Simulation summary

We ran SevenNet-0 (machine-learned potential) on Ba4SrPbN2Bi2 (space group Cmmm) and found that its shear modulus (Hill average) is 16.14 GPa, its Young's modulus (Hill average) is 42.34 GPa, its Poisson's ratio (Hill average) is 0.312, its longitudinal speed of sound in a polycrystal is 3.035 km/s, its transverse speed of sound in a polycrystal is 1.587 km/s and its elastic Debye temperature is 164.1 K.
When HfSnS$_4$ (space group P$\bar{3}$m1) (at the lattice parameters of HfTiS$_4$) is calculated with rVV10, the shear modulus (Hill average) is 30.87 GPa, the Young's modulus (Hill average) is 79.18 GPa, the elastic constant C11 is 166.1 GPa, the elastic constant C12 is 47.71 GPa and the elastic constant C13 is 26.40 GPa.
We ran EAM (force field) on TaFe4Au (space group F-43m) and found that its shear modulus (Hill average) is 83.85 GPa, its Young's modulus (Hill average) is 221.2 GPa, its elastic constant C11 is 300.5 GPa, its elastic constant C12 is 155.0 GPa, its elastic constant C44 is 92.21 GPa and its Poisson's ratio (Hill average) is 0.319.
We ran EAM (force field) on Co$_7$Pd$_2$ (space group P$\bar{3}$1m) and found that its shear modulus (Hill average) is 56.89 GPa, its Young's modulus (Hill average) is 153.9 GPa, its elastic constant C11 is 272.8 GPa, its elastic constant C12 is 136.3 GPa, its elastic constant C13 is 115.1 GPa and its elastic constant C33 is 291.7 GPa.
When Cd$_6$S$_2$SeTe$_3$ (space group P3m1) is calculated with PET-OMat-S (machine-learned potential), the shear modulus (Hill average) is 14.03 GPa, the Young's modulus (Hill average) is 37.70 GPa, the elastic constant C11 is 62.68 GPa, the elastic constant C12 is 29.57 GPa, the elastic constant C13 is 26.83 GPa and the elastic constant C33 is 69.76 GPa.
When B$_4$N$_2$PAs (space group Cm) is calculated with MACE-MPA-0 (machine-learned potential), the shear modulus (Hill average) is 94.16 GPa, the Young's modulus (Hill average) is 243.8 GPa, the Poisson's ratio (Hill average) is 0.294, the Vickers hardness (empirical estimate) is 14.22 GPa, the longitudinal speed of sound in a polycrystal is 9.130 km/s and the transverse speed of sound in a polycrystal is 4.928 km/s.
We ran SevenNet-0 (machine-learned potential) on MgPbSe$_2$ (space group P4/mmm) and found that its shear modulus (Hill average) is 29.34 GPa, its Young's modulus (Hill average) is 75.59 GPa, its elastic constant C11 is 93.61 GPa, its elastic constant C12 is 55.11 GPa, its elastic constant C13 is 26.36 GPa and its elastic constant C33 is 132.7 GPa.
When TaMo$_6$ (space group R$\bar{3}$m) is calculated with PET-MAD-S 1.6 (machine-learned potential), the shear modulus (Hill average) is 93.44 GPa, the Young's modulus (Hill average) is 238.1 GPa, the energy relative to the I4/mmm structure is -2.74 meV/atom, the Poisson's ratio (Hill average) is 0.274, the longitudinal speed of sound in a polycrystal is 5.175 km/s and the transverse speed of sound in a polycrystal is 2.889 km/s.
When TaCrPt$_6$ (space group P$\bar{6}$m2) is calculated with MACE-MPA-0 (machine-learned potential), the shear modulus (Hill average) is 84.09 GPa, the Young's modulus (Hill average) is 226.3 GPa, the elastic constant C11 is 409.1 GPa, the elastic constant C12 is 197.6 GPa, the elastic constant C13 is 161.8 GPa and the elastic constant C33 is 353.3 GPa.
We ran SevenNet-0 (machine-learned potential) on Ca4Au4AsPBi2 (space group P3m1) and found that its shear modulus (Hill average) is 10.20 GPa, its Young's modulus (Hill average) is 28.44 GPa, its elastic constant C11 is 71.20 GPa, its elastic constant C12 is 58.19 GPa, its elastic constant C13 is 37.83 GPa and its elastic constant C33 is 39.85 GPa.
When AgSbF$_6$ (space group Fm$\bar{3}$m) is calculated with GGA-PBEsol, the shear modulus (Hill average) is 7.04 GPa, the Young's modulus (Hill average) is 19.73 GPa, the elastic constant C11 is 65.70 GPa, the elastic constant C12 is 16.96 GPa and the elastic constant C44 is 1.99 GPa.
We ran GGA-PBEsol on MgPb$_3$Se$_2$Te$_2$ (space group Cmm2) and found that its shear modulus (Hill average) is 20.79 GPa, its Young's modulus (Hill average) is 53.37 GPa, its Poisson's ratio (Hill average) is 0.283, its longitudinal speed of sound in a polycrystal is 3.079 km/s and its transverse speed of sound in a polycrystal is 1.693 km/s.
We ran MACE-MPA-0 (machine-learned potential) on CaInCuS$_3$ (space group Cmcm) and found that its shear modulus (Hill average) is 15.21 GPa, its Young's modulus (Hill average) is 41.53 GPa, its Poisson's ratio (Hill average) is 0.365, its longitudinal speed of sound in a polycrystal is 4.072 km/s, its transverse speed of sound in a polycrystal is 1.875 km/s and its elastic Debye temperature is 231.2 K.
We ran PET-OMat-S (machine-learned potential) on SrCoS$_2$ (space group P4/nmm) and found that its shear modulus (Hill average) is 26.60 GPa, its Young's modulus (Hill average) is 69.99 GPa, its elastic constant C11 is 107.5 GPa, its elastic constant C12 is 71.38 GPa, its elastic constant C13 is 26.61 GPa and its elastic constant C33 is 111.1 GPa.
When SrH2F4 (space group Fddd) is calculated with PET-MAD-S 1.6 (machine-learned potential), the shear modulus (Hill average) is 15.62 GPa, the Young's modulus (Hill average) is 42.46 GPa, the Poisson's ratio (Hill average) is 0.359, the longitudinal speed of sound in a polycrystal is 4.729 km/s, the transverse speed of sound in a polycrystal is 2.216 km/s and the elastic Debye temperature is 321.3 K.
When Ta$_2$NbW$_5$ (space group Cmmm) is calculated with PET-OMAD-S (machine-learned potential), the shear modulus (Hill average) is 82.19 GPa, the Young's modulus (Hill average) is 221.8 GPa, the highest zone-centre vibration of the computed cell is 241.0 cm⁻¹, the energy relative to the I4/mmm order is 2.362 meV/atom, the Poisson's ratio (Hill average) is 0.349 and the longitudinal speed of sound in a polycrystal is 4.503 km/s.